Calculated properties

[PBEsol + a Boltzmann size-effect model] D022 NbPd3 (I4/mmm), averaged over orientations, single crystal with fully diffuse surfaces (remark: not checked against measurements; its bulk resistivity comes from a calculation that missed its lab check): square-wire resistivity at 295 K (5 nm wide) = 41.9 μΩ cm, square-wire resistivity at 295 K (10 nm wide) = 27.5 μΩ cm, square-wire resistivity at 295 K (20 nm wide) = 20.1 μΩ cm, square-wire resistivity at 295 K (50 nm wide) = 15.7 μΩ cm
[r2SCAN + a Boltzmann size-effect model] Co2ZrSi2 (I4/mmm, tetragonal), (111) top surface, current along [1-10], single crystal with fully diffuse surfaces (remark: not checked against measurements; its bulk resistivity comes from a calculation that missed its lab check): square-wire resistivity at 295 K (5 nm wide) = 51.0 μΩ cm, square-wire resistivity at 295 K (10 nm wide) = 34.5 μΩ cm, square-wire resistivity at 295 K (20 nm wide) = 25.7 μΩ cm
[r2SCAN + a Boltzmann size-effect model] Ni3SrGe2 (P63/mmc, hexagonal), averaged over orientations, single crystal with fully diffuse surfaces (remark: not checked against measurements; its bulk resistivity comes from a calculation that missed its lab check): square-wire resistivity at 295 K (5 nm wide) = 208 μΩ cm, square-wire resistivity at 295 K (10 nm wide) = 138 μΩ cm, square-wire resistivity at 295 K (20 nm wide) = 102 μΩ cm, square-wire resistivity at 295 K (50 nm wide) = 80.8 μΩ cm
[r2SCAN + a Boltzmann size-effect model] beta′-ZnAg (Pm-3m, cubic), (001) top surface, current in that plane and perpendicular to [100], single crystal with fully diffuse surfaces (remark: not checked against measurements; its bulk resistivity comes from a calculation that missed its lab check): square-wire resistivity at 295 K (5 nm wide) = 19.3 μΩ cm, square-wire resistivity at 295 K (10 nm wide) = 12.4 μΩ cm, square-wire resistivity at 295 K (20 nm wide) = 8.92 μΩ cm
[r2SCAN + a Boltzmann size-effect model] InAgLi2 (F-43m, cubic), (111) top surface, current in that plane and perpendicular to [10-1], single crystal with fully diffuse surfaces (remark: not checked against measurements; its bulk resistivity comes from a calculation that missed its lab check): square-wire resistivity at 295 K (5 nm wide) = 26.3 μΩ cm, square-wire resistivity at 295 K (10 nm wide) = 17.0 μΩ cm, square-wire resistivity at 295 K (20 nm wide) = 12.3 μΩ cm
[r2SCAN + a Boltzmann size-effect model] ReAl6 (Cmcm, orthorhombic), (100) top surface, current in that plane and perpendicular to [010], single crystal with fully diffuse surfaces (remark: not checked against measurements; its bulk resistivity comes from a calculation that missed its lab check): square-wire resistivity at 295 K (5 nm wide) = 82.6 μΩ cm, square-wire resistivity at 295 K (10 nm wide) = 62.4 μΩ cm, square-wire resistivity at 295 K (20 nm wide) = 51.9 μΩ cm
[r2SCAN + a Boltzmann size-effect model] Ca2MgPd2 (Immm), (011) top surface, current along [100], single crystal with fully diffuse surfaces (remark: not checked against measurements; its bulk resistivity comes from a calculation that missed its lab check): square-wire resistivity at 295 K (5 nm wide) = 23.9 μΩ cm, square-wire resistivity at 295 K (10 nm wide) = 15.1 μΩ cm, square-wire resistivity at 295 K (20 nm wide) = 10.5 μΩ cm
[r2SCAN + spin-orbit coupling + a Boltzmann size-effect model] Al3Ru2 (I4/mmm, tetragonal), averaged over orientations, single crystal with fully diffuse surfaces (remark: not checked against measurements; its bulk resistivity comes from a calculation that missed its lab check): square-wire resistivity at 295 K (5 nm wide) = 55.4 μΩ cm, square-wire resistivity at 295 K (10 nm wide) = 34.0 μΩ cm, square-wire resistivity at 295 K (20 nm wide) = 23.0 μΩ cm, square-wire resistivity at 295 K (50 nm wide) = 16.3 μΩ cm
[r2SCAN + a Boltzmann size-effect model] IrZr (Cmcm, orthorhombic), (100) top surface, current along [001], single crystal with fully diffuse surfaces (remark: not checked against measurements; its bulk resistivity comes from a calculation that missed its lab check): square-wire resistivity at 295 K (5 nm wide) = 47.7 μΩ cm, square-wire resistivity at 295 K (10 nm wide) = 31.4 μΩ cm, square-wire resistivity at 295 K (20 nm wide) = 22.9 μΩ cm
[r2SCAN + spin-orbit coupling + a Boltzmann size-effect model] Li2PtIn (F-43m), averaged over orientations, single crystal with fully diffuse surfaces (remark: not checked against measurements; its bulk resistivity comes from a calculation that missed its lab check): square-wire resistivity at 295 K (5 nm wide) = 28.1 μΩ cm, square-wire resistivity at 295 K (10 nm wide) = 18.6 μΩ cm, square-wire resistivity at 295 K (20 nm wide) = 13.9 μΩ cm, square-wire resistivity at 295 K (50 nm wide) = 11.1 μΩ cm
[r2SCAN + a Boltzmann size-effect model] orthorhombic Cu3Ge, (010) top surface, current along [100], single crystal with fully diffuse surfaces, with the a axis shorter than b (remark: not checked against measurements; its bulk resistivity comes from a calculation that missed its lab check): square-wire resistivity at 295 K (5 nm wide) = 20.4 μΩ cm, square-wire resistivity at 295 K (10 nm wide) = 13.3 μΩ cm, square-wire resistivity at 295 K (20 nm wide) = 9.58 μΩ cm
[r2SCAN + a Boltzmann size-effect model] L10 TiGa (P4/mmm), (101) top surface, current along [010], single crystal with fully diffuse surfaces (remark: not checked against measurements; its bulk resistivity comes from a calculation that missed its lab check): square-wire resistivity at 295 K (5 nm wide) = 21.4 μΩ cm, square-wire resistivity at 295 K (10 nm wide) = 16.7 μΩ cm, square-wire resistivity at 295 K (20 nm wide) = 14.3 μΩ cm
[r2SCAN + a Boltzmann size-effect model] Pd2LaSi2 (I4/mmm, tetragonal), (110) top surface, current in that plane and perpendicular to [1-11], single crystal with fully diffuse surfaces (remark: not checked against measurements; its bulk resistivity comes from a calculation that missed its lab check): square-wire resistivity at 295 K (5 nm wide) = 50.6 μΩ cm, square-wire resistivity at 295 K (10 nm wide) = 35.5 μΩ cm, square-wire resistivity at 295 K (20 nm wide) = 28.0 μΩ cm
[r2SCAN + a Boltzmann size-effect model] Heusler InAg2Li (Fm-3m, cubic), (111) top surface, current along [10-1], single crystal with fully diffuse surfaces (remark: not checked against measurements; its bulk resistivity comes from a calculation that missed its lab check): square-wire resistivity at 295 K (5 nm wide) = 27.6 μΩ cm, square-wire resistivity at 295 K (10 nm wide) = 17.2 μΩ cm, square-wire resistivity at 295 K (20 nm wide) = 12.0 μΩ cm
[PBEsol + a Boltzmann size-effect model] B19 RhMo (Pmma, orthorhombic), (010) top surface, current in that plane and perpendicular to [100], single crystal with fully diffuse surfaces (remark: not checked against measurements; its bulk resistivity comes from a calculation that missed its lab check; the lattice has imaginary phonons at 295 K in one or more functionals): square-wire resistivity at 295 K (5 nm wide) = 25.4 μΩ cm, square-wire resistivity at 295 K (10 nm wide) = 17.9 μΩ cm, square-wire resistivity at 295 K (20 nm wide) = 14.3 μΩ cm
[r2SCAN + a Boltzmann size-effect model] FeB-type TiB, (001) top surface, current along [010], single crystal with fully diffuse surfaces (remark: not checked against measurements; its bulk resistivity comes from a calculation that missed its lab check): square-wire resistivity at 295 K (5 nm wide) = 17.5 μΩ cm, square-wire resistivity at 295 K (10 nm wide) = 13.4 μΩ cm, square-wire resistivity at 295 K (20 nm wide) = 11.3 μΩ cm
[r2SCAN + a Boltzmann size-effect model] Nb, (110) top surface, current along [1-11], single crystal with fully diffuse surfaces (remark: not checked against measurements; the phonons aren't converged): square-wire resistivity at 295 K (5 nm wide) = 26.4 μΩ cm, square-wire resistivity at 295 K (10 nm wide) = 22.9 μΩ cm, square-wire resistivity at 295 K (20 nm wide) = 21.2 μΩ cm
[r2SCAN + a Boltzmann size-effect model] Pt5Ca (P6/mmm, hexagonal), (11-20) top surface, current in that plane and perpendicular to [0001], single crystal with fully diffuse surfaces (remark: not checked against measurements; its bulk resistivity comes from a calculation that missed its lab check): square-wire resistivity at 295 K (5 nm wide) = 46.5 μΩ cm, square-wire resistivity at 295 K (10 nm wide) = 33.2 μΩ cm, square-wire resistivity at 295 K (20 nm wide) = 26.6 μΩ cm
[r2SCAN + a Boltzmann size-effect model] NiAs-type RhTe, (10-11) top surface, current in that plane and perpendicular to [-12-10], single crystal with fully diffuse surfaces (remark: not checked against measurements; its bulk resistivity comes from a calculation that missed its lab check): square-wire resistivity at 295 K (5 nm wide) = 39.1 μΩ cm, square-wire resistivity at 295 K (10 nm wide) = 30.3 μΩ cm, square-wire resistivity at 295 K (20 nm wide) = 26.1 μΩ cm
[r2SCAN + a Boltzmann size-effect model] θ-Ga2Cu, (100) top surface, current in that plane and perpendicular to [010], single crystal with fully diffuse surfaces (remark: not checked against measurements; its bulk resistivity comes from a calculation that missed its lab check): square-wire resistivity at 295 K (5 nm wide) = 33.1 μΩ cm, square-wire resistivity at 295 K (10 nm wide) = 21.5 μΩ cm, square-wire resistivity at 295 K (20 nm wide) = 15.4 μΩ cm
[r2SCAN + a Boltzmann size-effect model] Rh2CaGe2 (I4/mmm, tetragonal), (001) top surface, current in that plane and perpendicular to [100], single crystal with fully diffuse surfaces (remark: not checked against measurements; its bulk resistivity comes from a calculation that missed its lab check): square-wire resistivity at 295 K (5 nm wide) = 65.0 μΩ cm, square-wire resistivity at 295 K (10 nm wide) = 40.6 μΩ cm, square-wire resistivity at 295 K (20 nm wide) = 28.3 μΩ cm
[r2SCAN + a Boltzmann size-effect model] Ag, (001) top surface, current in that plane and perpendicular to [110], single crystal with fully diffuse surfaces (remark: not checked against measurements): square-wire resistivity at 295 K (5 nm wide) = 13.8 μΩ cm, square-wire resistivity at 295 K (10 nm wide) = 8.17 μΩ cm, square-wire resistivity at 295 K (20 nm wide) = 5.17 μΩ cm
[r2SCAN + a Boltzmann size-effect model] LuSi (Cmcm), (001) top surface, current in that plane and perpendicular to [100], single crystal with fully diffuse surfaces (remark: not checked against measurements; its bulk resistivity comes from a calculation that missed its lab check): square-wire resistivity at 295 K (5 nm wide) = 115 μΩ cm, square-wire resistivity at 295 K (10 nm wide) = 70.9 μΩ cm, square-wire resistivity at 295 K (20 nm wide) = 49.4 μΩ cm
[RPBE + a Boltzmann size-effect model] 6R-CaSi2 (R-3m, rhombohedral), averaged over orientations, single crystal with fully diffuse surfaces (remark: not checked against measurements; its bulk resistivity comes from a calculation that missed its lab check): square-wire resistivity at 295 K (5 nm wide) = 137 μΩ cm, square-wire resistivity at 295 K (10 nm wide) = 83.2 μΩ cm, square-wire resistivity at 295 K (20 nm wide) = 55.7 μΩ cm, square-wire resistivity at 295 K (50 nm wide) = 39.3 μΩ cm
[PBEsol + a Boltzmann size-effect model] D022-Ga3Ti, averaged over orientations, single crystal with fully diffuse surfaces (remark: not checked against measurements; its bulk resistivity comes from a calculation that missed its lab check): square-wire resistivity at 295 K (5 nm wide) = 39.1 μΩ cm, square-wire resistivity at 295 K (10 nm wide) = 25.1 μΩ cm, square-wire resistivity at 295 K (20 nm wide) = 18.1 μΩ cm, square-wire resistivity at 295 K (50 nm wide) = 14.0 μΩ cm
[r2SCAN + a Boltzmann size-effect model] Ta2N (P-3m1, trigonal), (11-20) top surface, current in that plane and perpendicular to [0001], single crystal with fully diffuse surfaces (remark: not checked against measurements; its bulk resistivity comes from a calculation that missed its lab check): square-wire resistivity at 295 K (5 nm wide) = 46.5 μΩ cm, square-wire resistivity at 295 K (10 nm wide) = 34.0 μΩ cm, square-wire resistivity at 295 K (20 nm wide) = 27.8 μΩ cm
[RPBE + a Boltzmann size-effect model] B2 InPd, averaged over orientations, single crystal with fully diffuse surfaces (remark: not checked against measurements; its bulk resistivity comes from a calculation that missed its lab check): square-wire resistivity at 295 K (5 nm wide) = 36.9 μΩ cm, square-wire resistivity at 295 K (10 nm wide) = 27.5 μΩ cm, square-wire resistivity at 295 K (20 nm wide) = 23.0 μΩ cm, square-wire resistivity at 295 K (50 nm wide) = 20.5 μΩ cm
[PBEsol + a Boltzmann size-effect model] hexagonal close-packed Ti, (10-10) top surface, current in that plane and perpendicular to [-12-10], single crystal with fully diffuse surfaces (remark: not checked against measurements; the lattice has imaginary phonons at 295 K in one or more functionals): square-wire resistivity at 295 K (5 nm wide) = 70.6 μΩ cm, square-wire resistivity at 295 K (10 nm wide) = 58.5 μΩ cm, square-wire resistivity at 295 K (20 nm wide) = 52.7 μΩ cm
[PBEsol + a Boltzmann size-effect model] β-PbLi (Pm-3m, cubic), (001) top surface, current in that plane and perpendicular to [100], single crystal with fully diffuse surfaces (remark: not checked against measurements; its bulk resistivity comes from a calculation that missed its lab check; the phonons aren't converged; the lattice has imaginary phonons at 295 K in one or more functionals): square-wire resistivity at 295 K (5 nm wide) = 20.7 μΩ cm, square-wire resistivity at 295 K (10 nm wide) = 16.6 μΩ cm, square-wire resistivity at 295 K (20 nm wide) = 14.6 μΩ cm
[r2SCAN + spin-orbit coupling + a Boltzmann size-effect model] Ru3ScC (Pm-3m, cubic), averaged over orientations, single crystal with fully diffuse surfaces (remark: not checked against measurements; its bulk resistivity comes from a calculation that missed its lab check): square-wire resistivity at 295 K (5 nm wide) = 40.0 μΩ cm, square-wire resistivity at 295 K (10 nm wide) = 26.8 μΩ cm, square-wire resistivity at 295 K (20 nm wide) = 20.1 μΩ cm, square-wire resistivity at 295 K (50 nm wide) = 16.0 μΩ cm
[r2SCAN + a Boltzmann size-effect model] B2 AlSc, (110) top surface, current along [001], single crystal with fully diffuse surfaces (remark: not checked against measurements; its bulk resistivity comes from a calculation that missed its lab check): square-wire resistivity at 295 K (5 nm wide) = 53.0 μΩ cm, square-wire resistivity at 295 K (10 nm wide) = 33.4 μΩ cm, square-wire resistivity at 295 K (20 nm wide) = 23.6 μΩ cm
[r2SCAN + a Boltzmann size-effect model] beta-MgPd3 (Pm-3m), (111) top surface, current in that plane and perpendicular to [10-1], single crystal with fully diffuse surfaces (remark: not checked against measurements; its bulk resistivity comes from a calculation that missed its lab check): square-wire resistivity at 295 K (5 nm wide) = 28.2 μΩ cm, square-wire resistivity at 295 K (10 nm wide) = 18.6 μΩ cm, square-wire resistivity at 295 K (20 nm wide) = 13.5 μΩ cm